First-principles data

Calculations on the sodium calcium rhenium oxide NaCa2ReO6 (space group P21/c) with r2SCAN yield an electron density-of-states effective mass of 1.8 m_0, an effective density of states for electrons at room temperature of 5.8e+19 per cm³, a CB1–CB2 separation of 0.15 eV, a hole mass of 21 m_0, a hole DOS effective mass of 29 m_0 and a Nv at room temperature of 4e+21 per cm³.

With r²SCAN+rVV10, we obtain for C5H12ClN3O2 (space group P21) an electron density-of-states effective mass of 6.5 m_0, an effective density of states for electrons at room temperature of 4.2e+20 per cm³, a CB1–CB2 separation of 0.21 eV, a hole mass of 8.3 m_0, a hole DOS effective mass of 12 m_0 and a Nv at room temperature of 1e+21 per cm³.